DFT results

Crystal; Symmetry; Case; Theory; Remark; Result
SrRhO₆At; P312; neutral H in an interstitial position (Hᵢ), 27 atoms per supercell, pure elements as reference; BEEF-vdW; -; defect formation energy 2.56 eV
Ni3AgCu2Sn2; P-4m2; Zn substituting for Ag, 1 in 4; HSE06; -; substitution energy -0.26 eV
Ta₂MoN₃; P6̄m2; neutral Mo vacancy (V_Mo), cell size N_atoms = 24; HSE06; -; density of states within about 0.4 eV of the Fermi level 0.220 states/eV per atom
SrRuCoO6; P312; -; PBEsol; -; largest spin moment on one atom 0.614 μB
PdCuF₆; R3̄; -; PBEsol; -; "density of states within about 0.4 eV of the Fermi level 0.356 states/eV per atom; spin polarisation near the Fermi level -87.26 %; largest spin moment on one atom 0.731 μB"
Ta₅NbN₃; R3; -; HSE06; -; density of states within about 0.4 eV of the Fermi level 0.342 states/eV per atom
antimony triselenide (Sb₂Se₃); P2₁/m; (010) facet, 8.0-Å-thick slab; HSE06; -; "mean distance to the nearest neighbour 2.584 Å; distance between the film's outermost nuclei 7.131 Å; shortest distance between two atoms 2.560 Å"
ZrCoSi; Pnma; (001) surface, 17.6 Å film; r2SCAN+SOC; -; work function 3.35 eV
Cs₂LiFeCl₆; Fm3̄m; (110) facet, 14.1-Å-thick slab; r2SCAN; not the ground state; net moment 0.50 μB/atom
Sn₅Si₇; Pmm2; -; HSE06; -; "calculated widest gap near the Fermi level 0.344 eV; calculated gap between filled and empty levels 0.344 eV"
CuO₂Br; -; (112̄0) slab, roughly 9 angstroms thick, using the ordered phase's crystallographic axes, outermost copper atoms replaced by silver; BLYP; -; density of states within about 0.2 eV of the Fermi level 0.732 states/eV per atom
Ba2RhNi; R3m; (11-20) surface, 6.4 Å film; r2SCAN; -; surface energy 0.66 J/m2
B2 VRu; -; In substitutional on vanadium (In_V), In doping level: 25%; WC; -; "density of states within about 0.4 eV of the Fermi level 1.149 states/eV per atom; spin polarisation near the Fermi level 20.97 %; net spin moment of the cell 0.943 μB; largest spin moment on one atom 0.343 μB"
Ti2V2CN3; R-3m; -; MACE-MPA-0 (machine-learned potential); -; lowest optical phonon at the zone centre (negative if imaginary) 131.1 cm⁻¹
TaMo; I4/mmm; Ti substitutional on Ta (Ti_Ta) (8-fold site), 1-in-16 replacement; PBEsol; -; density of states within about 0.4 eV of the Fermi level 0.694 states/eV per atom
La₂PtSe; R3̄m; -; HSE03; doubtful; mean Fermi velocity 3.192 10⁵ m/s
lithium superoxide (LiO₂); Pbca; (001) facet, 11.0-Å-thick slab; TASK; -; ionization energy 4.98 eV
HfZrTiN₂; Cm; -; r2SCAN; -; volume 13.2 Å³/atom
BaSI; C2/m; -; WC; doubtful: it includes the strain energy of another functional's geometry; energy of formation -1.86 eV/atom
TlHBr₂; -; (100) slab, ~7 Å thick, indexed on the ordered crystal's axes; HSE06; -; calculated smallest direct gap 3.602 eV
ZrMn₆AlIn₅; P6̄m2; -; PET-OMat-S (machine-learned potential); -; "elastic constant C44 30.54 GPa; highest zone-centre vibration of the computed cell 318.4 cm⁻¹; Poisson's ratio (Hill average) 0.256; longitudinal speed of sound in a polycrystal 4.061 km/s; transverse speed of sound in a polycrystal 2.325 km/s; elastic Debye temperature 297.1 K"
Ca₂Zn₁₁CuGe₄; I4/mmm; -; r2SCAN; -; "density 6.391 g/cm³; mean distance to the nearest neighbour 2.640 Å; lattice constant a 5.708 Å; lattice constant c 18.40 Å; mean distance from Cu to its 6 nearest neighbours 2.630 Å; mean distance from Zn to its 6 nearest neighbours 2.643 Å"
TiRh3; Pm-3m; Pd substituting for Rh, 1 in 24; HSE06; -; density of states within about 0.4 eV of the Fermi level 0.564 states/eV per atom
LuPo; Fm-3m; (110) surface, 6.5 Å film; PBEsol; -; calculated band gap 0.00 eV